{"formula": "rutile TiO2 with 3 Ta for Ti and 1 Li for Ti in 16 formula units", "case": "lowest arrangement found, stress-free, space group Cm, the ideal rutile cell's axes a ≤ b", "xc": "LDA", "remark": "not checked against measurements; the rutile cell can't hold a distortion that may lower it; functionals disagree on how polar it is; the cell is polar, so this may be a frozen ferroelectric's response; undoped rutile TiO2 comes out much too soft; includes local shifts around the defects", "ionic polarization from formal charges [μC/cm²]": 1.9}
{"formula": "perovskite cell of 8 SrTiO₃ units with co-substitution of 6 Sr by Ba and 6 Ti by Zr", "case": "unstressed Cm phase, single quasi-random configuration, pseudocubic frame with a ≤ b ≤ c", "xc": "PBEsol", "remark": "not checked against measurements; the cell is polar, so this may be a frozen ferroelectric's response; omits the quantum motion that keeps real SrTiO3 non-polar; includes local shifts around the defects", "ionic polarization from formal charges [μC/cm²]": 8.6}
{"formula": "coherent rutile TiO₂/HfO₂ multilayer with periodic (100) stacking", "case": "7/1 cation-layer period, stress-free, P2/m symmetry, axes of the parent rutile cell", "xc": "r2SCAN+rVV10", "remark": "not checked against measurements; the rutile cell can't hold a distortion that may lower it; functionals disagree on whether it's polar; undoped rutile TiO2 comes out much too soft", "ionic polarization from formal charges [μC/cm²]": 0.0}
{"formula": "TiO₂ in the rutile structure with Sc on 2 of the Ti sites and 1 O site left vacant in 8 formula units", "case": "most stable configuration found, (101)-oriented film pseudomorphic on RuO₂, P1 symmetry, axes of the ideal rutile cell", "xc": "PBEsol", "remark": "not checked against measurements; the film keeps a shear from its dopants' order; undoped rutile TiO2 comes out much too soft; includes local shifts around the defects", "ionic polarization from formal charges [μC/cm²]": 7.7}
{"formula": "a (110) superlattice of perovskite BaTiO3 and CaTiO3", "case": "1 and 1 cation planes in turn, stress-free, space group Amm2, pseudocubic axes a ≤ b", "xc": "r2SCAN+rVV10", "remark": "not checked against measurements; functionals give different forms of the perovskite cell; the cell is polar, so this may be a frozen ferroelectric's response", "ionic polarization from formal charges [μC/cm²]": 53.1}
{"formula": "BaTiO₃ perovskite with 1 Ba→K and 1 Ti→Ta substitutions per 8 formula units", "case": "unstressed Cm phase, single quasi-random configuration, pseudocubic frame with a ≤ b ≤ c", "xc": "LDA", "remark": "not checked against measurements; the cell is polar, so this may be a frozen ferroelectric's response; includes local shifts around the defects", "ionic polarization from formal charges [μC/cm²]": 16.5}
{"formula": "Ba-alloyed SrTiO₃ perovskite with 4 Ba on the Sr sublattice per 8 formula units", "case": "one quasi-random cell, (110) film at 0% biaxial strain, space group Cc, pseudocubic axes a ≤ b", "xc": "LDA", "remark": "not checked against measurements; for one orientation of the dopants; the cell is polar, so this may be a frozen ferroelectric's response; omits the quantum motion that keeps real SrTiO3 non-polar; includes local shifts around the defects", "ionic polarization from formal charges [μC/cm²]": 12.6}
{"formula": "rutile-phase TiO₂ containing 1 Sc and 1 Sb in place of Ti atoms per 16 formula units", "case": "most favourable arrangement found, vanishing stress tensor, Fmm2, reference rutile cell axes with a ≤ b", "xc": "PBEsol", "remark": "not checked against measurements; functionals disagree on whether it's polar; the cell is polar, so this may be a frozen ferroelectric's response; undoped rutile TiO2 comes out much too soft; includes local shifts around the defects", "ionic polarization from formal charges [μC/cm²]": 10.2}
{"formula": "perovskite cell of 8 BaTiO₃ units with co-substitution of 1 Ba by Na and 1 O by F", "case": "zero-stress geometry in P1, lowest-energy atomic arrangement found, axes chosen so that a_pc ≤ b_pc ≤ c_pc", "xc": "PBEsol", "remark": "not checked against measurements; functionals give different space groups; the cell is polar, so this may be a frozen ferroelectric's response; includes local shifts around the defects", "ionic polarization from formal charges [μC/cm²]": 20.8}
{"formula": "perovskite SrZrO3 with 2 Bi for Sr and 1 Sr vacancy in 8 formula units", "case": "lowest arrangement found, stress-free, space group Pm, pseudocubic axes a ≤ b ≤ c", "xc": "PBEsol", "remark": "not checked against measurements; the cell is polar, so this may be a frozen ferroelectric's response; includes local shifts around the defects", "ionic polarization from formal charges [μC/cm²]": 10.4}
{"formula": "perovskite cell of 8 BaTiO₃ units with co-substitution of 1 Ti by Nb and 1 O by N", "case": "most favorable arrangement found, cell and ions relaxed, space group Cm (No. 8), referred to pseudo-cubic axes a ≤ b ≤ c", "xc": "PBEsol", "remark": "not checked against measurements; the cell is polar, so this may be a frozen ferroelectric's response; includes local shifts around the defects", "ionic polarization from formal charges [μC/cm²]": 24.5}